Calculated properties

formula  space group  case  method  IP [eV]  measured
WMoSe4  -  sheet  GGA-PBEsol  5.2  -
wurtzite InSb  P63mc  (10-10) surface, 4.0 Å film  PBEsol+D3(BJ)  4.8  InSb (F-43m): ionisation energy = 4.77 eV (photothreshold)
diamond cubic Si  Fd-3m  (110) surface, 13.6 Å film, hydrogen-capped  HSE06 hybrid DFT  5.1  -
ordered PbS₀.₆Se₀.₄ (112̄0)  R3̄m  8.5 Å film  GGA-PBEsol  4.7  -